First-principles data

According to PBE0-D3(BJ)/SMD//B3LYP-D4, NH$_3$-promoted Si–N hydrolysis of the silicon nitride model cluster Si(NH$_2$)$_2$(OH)-N(SiH$_3$)$_2$ in water (3 additional explicit water molecules, 1 M etchant, associative mechanism) (remark: this method missed its lab check) has a Gibbs energy of the reactant complex relative to the separated reactants (25 °C) of 12.4 kJ/mol, a Gibbs energy of the first transition state relative to the separated reactants (Si-O forms and 2 H transfers, 25 °C) of 51.5 kJ/mol, a Gibbs energy of the intermediate relative to the separated reactants (adduct, 25 °C) of 8.3 kJ/mol, a Gibbs energy of the second transition state relative to the separated reactants (Si-N breaks, 25 °C) of 66.4 kJ/mol and a Gibbs energy of the product complex relative to the separated reactants (25 °C) of -18.3 kJ/mol. At the ωB97M-V/C-PCM//B3LYP-D4 level, the Hf(OH)$_3$-NHHf(OH)$_3$ + HF/H$_3$O⁺ reaction (aq, Hf–N cleavage, cluster model of oxidized Hf nitride surface) (via initial addition of the incoming ligand to the metal, 1 M etchant as a preformed complex, 3 added explicit waters) (remark: this method missed its lab check; includes the metal's uptake of water; the metal may hold too few waters; forms with a further bridge, which can be much lower, were left out) shows a Gibbs energy of the reactant complex relative to the separated reactants (25 °C) of -266.6 kJ/mol, a Gibbs energy of the first transition state relative to the separated reactants (Hf-F forms, 25 °C) of -231.2 kJ/mol, a Gibbs energy of the intermediate relative to the separated reactants (with the bond whole and a new group other than water on the metal, 25 °C) of -317.3 kJ/mol, a Gibbs energy of the second transition state relative to the separated reactants (Hf-N breaks and H transfer, 25 °C) of -253.0 kJ/mol and a Gibbs energy of the product complex relative to the separated reactants (25 °C) of -398.4 kJ/mol. At the DLPNO-CCSD(T)/CBS//B3LYP-D4 plus ωB97M-V/SMD solvation level, the SiF$_3$-N(SiH$_3$)$_2$ + HF reaction in water (Si–N bond breaking, silicon nitride cluster model) (2 additional explicit water molecules, 1 M etchant, associative mechanism) (remark: this method missed its lab check) shows a Gibbs energy of the reactant complex relative to the separated reactants (25 °C) of 33.3 kJ/mol, a Gibbs energy of the first transition state relative to the separated reactants (Si-F forms and H transfer, 25 °C) of 45.3 kJ/mol, a Gibbs energy of the first intermediate relative to the separated reactants (adduct, 25 °C) of 22.9 kJ/mol, a Gibbs energy of the second transition state relative to the separated reactants (2 H transfers, 25 °C) of 40.5 kJ/mol, a Gibbs energy of the second intermediate relative to the separated reactants (adduct, 25 °C) of 6.3 kJ/mol and a Gibbs energy of the third transition state relative to the separated reactants (Si-O forms, 25 °C) of 19.2 kJ/mol. According to PBE0-D3(BJ)/SMD//B3LYP-D4, the aqueous cleavage of the Si-Si bond of SiF-Si at a corner of a ten-atom cage cut from silicon and capped with H, as on a (111) face (a cluster model of silicon) by water (helped by NH3) (3 additional explicit water molecules, 1 M etchant, associative mechanism) (remark: this method missed its lab check) has a Gibbs energy of the reactant complex relative to the separated reactants (25 °C) of 27.9 kJ/mol, a Gibbs energy of the first transition state relative to the separated reactants (Si-O forms and H transfer, 25 °C) of 46.1 kJ/mol, a Gibbs energy of the first intermediate relative to the separated reactants (adduct, 25 °C) of 21.3 kJ/mol, a Gibbs energy of the second intermediate relative to the separated reactants (with the bond broken and a new group on the center, 25 °C) of 29.7 kJ/mol, a Gibbs energy of the third transition state relative to the separated reactants (H transfer, 25 °C) of 47.7 kJ/mol and a Gibbs energy of the product complex relative to the separated reactants (25 °C) of -46.6 kJ/mol. At the ωB97M-V/C-PCM//B3LYP-D4 level, Ti-O bond breaking by HCl(aq) in TiO$_2$ modeled as a Ti(OH)$_3$-OTi(OH)$_3$ cluster (via initial addition of the incoming ligand to the metal, 1 M etchant as a preformed complex, 3 added explicit waters) (remark: this method missed its lab check; includes the metal's uptake of water; the metal may hold too few waters; forms with a further bridge, which can be much lower, were left out) shows a Gibbs energy of the reactant complex relative to the separated reactants (25 °C) of -46.5 kJ/mol, a Gibbs energy of the first transition state relative to the separated reactants (Ti-Cl forms, 25 °C) of -32.7 kJ/mol, a Gibbs energy of the intermediate relative to the separated reactants (with the bond whole and a new group other than water on the metal, 25 °C) of -35.5 kJ/mol, a Gibbs energy of the second transition state relative to the separated reactants (Ti-O breaks, 25 °C) of -2.8 kJ/mol and a Gibbs energy of the product complex relative to the separated reactants (25 °C) of -11.1 kJ/mol. At the DLPNO-CCSD(T)/CBS//B3LYP-D4 plus ωB97M-V/SMD solvation level, Si–Si oxidation by HO$_2$⁻(aq) in silicon modeled as the Si(SiH$_3$)F$_2$-SiH$_3$ cluster (stepwise oxidation mechanism, +1 explicit H2O, 1 M etchant) (remark: this method missed its lab check; with so few waters the separated reactants lie too high, so the etchant seems too reactive) shows a Gibbs energy of the reactant complex relative to the separated reactants (25 °C) of 24.6 kJ/mol, a Gibbs energy of the first intermediate relative to the separated reactants (adduct, 25 °C) of 13.3 kJ/mol, a Gibbs energy of the second transition state relative to the separated reactants (Si-O forms and Si-O breaks, 25 °C) of 18.0 kJ/mol, a Gibbs energy of the second intermediate relative to the separated reactants (with the bond whole, 25 °C) of 0.4 kJ/mol, a Gibbs energy of the third transition state relative to the separated reactants (Si-O forms and Si-O breaks, 25 °C) of 8.6 kJ/mol and a Gibbs energy of the third intermediate relative to the separated reactants (adduct, 25 °C) of -54.6 kJ/mol. At the r2SCAN-D4/SMD//B3LYP-D4 level, the aqueous cleavage of the Ge-O bond of GeF3-OSi(OH)3 (a cluster model of a silicate of Ge) by F⁻ (3 further explicit waters, etchant at 1 mol/L, associative path) (remark: this method missed its lab check) shows a Gibbs energy of the reactant complex relative to the separated reactants (25 °C) of 1.1 kJ/mol, a Gibbs energy of the first intermediate relative to the separated reactants (adduct, 25 °C) of -86.2 kJ/mol, a Gibbs energy of the second transition state relative to the separated reactants (Ge-O forms, 25 °C) of -65.7 kJ/mol, a Gibbs energy of the second intermediate relative to the separated reactants (adduct, 25 °C) of -101.5 kJ/mol, a Gibbs energy of the third transition state relative to the separated reactants (2 H transfers, 25 °C) of -76.0 kJ/mol and a Gibbs energy of the third intermediate relative to the separated reactants (adduct, 25 °C) of -83.8 kJ/mol. According to ωB97M-V/SMD//B3LYP-D4, the aqueous cleavage of the Ge-Ge bond of GeH2-Ge on an edge of a ten-atom cage cut from germanium and capped with H, as on a (100) face (a cluster model of germanium) by OH⁻ (3 further explicit waters, etchant at 1 mol/L, direct path with no adduct) (remark: this method missed its lab check) has a Gibbs energy of the reactant complex relative to the separated reactants (25 °C) of 22.7 kJ/mol, a Gibbs energy of the first transition state relative to the separated reactants (Ge-O forms, Ge-Ge breaks and H transfer, 25 °C) of 81.8 kJ/mol, a Gibbs energy of the intermediate relative to the separated reactants (with the bond broken and a new group on the center, 25 °C) of 70.3 kJ/mol, a Gibbs energy of the second transition state relative to the separated reactants (H transfer, 25 °C) of 116.0 kJ/mol and a Gibbs energy of the product complex relative to the separated reactants (25 °C) of 54.2 kJ/mol. At the PBE0-D3(BJ)/SMD//B3LYP-D4 level, the hydrolysis of the Si-Si bond in SiH$_2$(SiH$_3$)-SiH$_3$ (a cluster model of silicon) in aqueous solution (direct pathway with no adduct intermediate, in pure water, 4 extra water molecules treated explicitly) (remark: this method missed its lab check) shows a Gibbs energy of the reactant complex relative to the separated reactants (25 °C) of 26.2 kJ/mol, a Gibbs energy of the transition state relative to the separated reactants (Si-O forms, Si-Si breaks and 4 H transfers, 25 °C) of 122.8 kJ/mol and a Gibbs energy of the product complex relative to the separated reactants (25 °C) of -23.5 kJ/mol. According to DLPNO-CCSD(T)/CBS//B3LYP-D4 plus ωB97M-V/SMD solvation, the aqueous cleavage of the In-As bond of In(OH)2(H2O)-AsH2 (a cluster model of InAs) by acid hydrolysis with H3O⁺ (no further explicit waters, etchant at 1 mol/L, hydrolysis) (remark: this method missed its lab check; includes the metal's uptake of water; the metal may hold too few waters; with so few waters the separated reactants lie too high, so the etchant seems too reactive) has a Gibbs energy of the reactant complex relative to the separated reactants (25 °C) of -95.5 kJ/mol, a Gibbs energy of the first transition state relative to the separated reactants (2 H transfers, 25 °C) of 34.7 kJ/mol, a Gibbs energy of the intermediate relative to the separated reactants (with the bond whole and no new group other than water on the metal, 25 °C) of -41.9 kJ/mol, a Gibbs energy of the second transition state relative to the separated reactants (In-As breaks, 25 °C) of -6.2 kJ/mol and a Gibbs energy of the product complex relative to the separated reactants (25 °C) of -10.5 kJ/mol. At the DLPNO-CCSD(T)/CBS//B3LYP-D4 plus ωB97M-V/SMD solvation level, the aqueous cleavage of the Si-O bond of SiH2(SiH3)-OH (a cluster model of silicon) by acid hydrolysis with H3O⁺ (3 additional explicit water molecules, 1 M etchant, associative mechanism) (remark: this method missed its lab check; probably too high, as the hydronium must stay beside the bond) shows a Gibbs energy of the reactant complex relative to the separated reactants (25 °C) of 29.9 kJ/mol, a Gibbs energy of the intermediate relative to the separated reactants (adduct, 25 °C) of 52.6 kJ/mol and a Gibbs energy of the product complex relative to the separated reactants (25 °C) of 32.8 kJ/mol. According to ωB97M-V/C-PCM//B3LYP-D4, the breaking of the Al-As bond in a cluster model of AlAs, AlCl₂(H₂O)-AsH₂, on reaction with HF in the aqueous phase (3 further explicit waters, etchant at 1 mol/L, direct path with no adduct) (remark: this method missed its lab check; includes the metal's uptake of water; the metal may hold too few waters) has a Gibbs energy of the reactant complex relative to the separated reactants (25 °C) of -2.8 kJ/mol, a Gibbs energy of the first transition state relative to the separated reactants (H transfer, 25 °C) of 10.9 kJ/mol, a Gibbs energy of the intermediate relative to the separated reactants (with the bond whole and no new group other than water on the metal, 25 °C) of -67.1 kJ/mol, a Gibbs energy of the second transition state relative to the separated reactants (Al-F forms, Al-As breaks and 2 H transfers, 25 °C) of 8.8 kJ/mol and a Gibbs energy of the product complex relative to the separated reactants (25 °C) of -115.5 kJ/mol.